First-principles data

Ca-Au-Zn compound CaAu₂Zn₉ [I4₁/amd] by DFT-r2SCAN → plasma frequency ω_p 4.16 eV, Fermi velocity v_F (rms) 5.93 ×10⁵ m/s, ρλ 18.9 ×10⁻¹⁶ Ω m², min. plasma freq. 3.50 eV, ħω_p (max) 4.46 eV, resistivity scaling figure of merit ρλ for the best axis 16.9 ×10⁻¹⁶ Ω m²
Y4SbAs2P [P2/m] by r²SCAN+rVV10 → orbital-resolved DOS at E_F for Y 4d (eV⁻¹ per Y atom) 0.093, orbital-resolved DOS at E_F for Sb 5s (eV⁻¹ per Sb atom) 0.00, orbital-resolved DOS at E_F for Sb 5p (eV⁻¹ per Sb atom) 0.094, orbital-resolved DOS at E_F for As 4s (eV⁻¹ per As atom) 0.00, orbital-resolved DOS at E_F for As 4p (eV⁻¹ per As atom) 0.071, orbital-resolved DOS at E_F for P 3p (eV⁻¹ per P atom) 0.067
RbNdP₄O₁₂ (rubidium neodymium tetraphosphate) [P2₁/c] by DFT-HSE06 (remark: 4f levels left out) → computed energy gap 7.47 eV
CeTl₂Sb₂S₆ [C2/m] by r²SCAN+rVV10 → per-atom electron population of the occupied Tl(6s) states 1.9, Tl 6s-band center vs. VBM (occupied states) -4.32 eV, per-atom electron population of the occupied Tl(6p) states 0.9, per-atom electron population of the occupied Ce(5d) states 2.1, per-atom electron population of the occupied Ce(4f) states 1.0, Ce 4f-band center vs. VBM (occupied states) -1.11 eV
C₉H₁₃EuN₄O₉ [P1̄] by r²SCAN+rVV10 → mean atoms-in-molecules (AIM) charge on Eu 2.25 e, mean atoms-in-molecules (AIM) charge on C 0.49 e, mean atoms-in-molecules (AIM) charge on O -1.27 e, mean atoms-in-molecules (AIM) charge on N -0.46 e, mean atoms-in-molecules (AIM) charge on H 0.51 e
Ti-Os-Be compound TiOs₃Be₈ [P3m1] by DFT-r2SCAN → Fermi-level density of states 0.36 per eV per atom
La2Al3Si4 [Cmce] by DFT-r2SCAN → ratio of absorption cross-section to particle volume for a small sphere suspended in water at wavelengths of 400 to 700 nm 9.6 μm²/μm³, ratio of absorption cross-section to particle volume for a small sphere suspended in water at wavelengths of 700 to 1350 nm 3.1 μm²/μm³
Al₂ScCON [R3̄m] by DFT-r2SCAN → average electron effective mass 1.60 m_0
PdRb₂I₂Br₄ [I4/mmm] by r²SCAN+rVV10 → absolute value of the nuclear quadrupole coupling constant of iodine 1957 MHz, highest I NQR frequency 587 MHz, EFG V_zz (Br) 40.2 ×10²¹ V/m², asymmetry parameter of the electric field gradient at Br 0.03, absolute value of the nuclear quadrupole coupling constant of bromine 300 MHz, highest Br NQR frequency 150 MHz
CuSnSeF [P4/nmm] by DFT-r2SCAN → average electron effective mass 0.30 m_0
Fe2Pt6Au [C2/m] by DFT-r2SCAN → d_NN(Fe–Pt) 2.69 Å, d_NN(Pt–Au) 2.75 Å
Zn13Al16 [I-43m] by DFT-r2SCAN → per-atom electron population of the occupied Zn(3d) states 9.9, occupied Zn 3d band center relative to the Fermi level -7.89 eV, per-atom electron population of the occupied Al(3p) states 2.6, occupied Al 3p band center relative to the Fermi level -4.35 eV
Mn₃IrGe (manganese iridium germanide) [P2₁3] by DFT-r2SCAN → magnetization M 0.70 Bohr magnetons per atom
AuSbP2F12 [P21/c] by r²SCAN+rVV10 → per-atom electron population of the occupied P(3p) states 1.4, P 3p-band center vs. VBM (occupied states) -6.33 eV, per-atom electron population of the occupied F(2p) states 5.5, F 2p-band center vs. VBM (occupied states) -4.61 eV
KPbMgCl₆ (potassium lead magnesium chloride) [P3̄1c] by r²SCAN+rVV10 → absolute local spin moment on Pb including SOC 0.19 μB
Mg₃Ga₂Br₈ (magnesium gallium bromide) [C2/m] by r²SCAN+rVV10 → EFG V_zz (Ga) -1.48 ×10²¹ V/m², asymmetry parameter of the electric field gradient at Ga 0.04, absolute value of the nuclear quadrupole coupling constant of gallium 6.14 MHz, highest Ga NQR frequency 3.07 MHz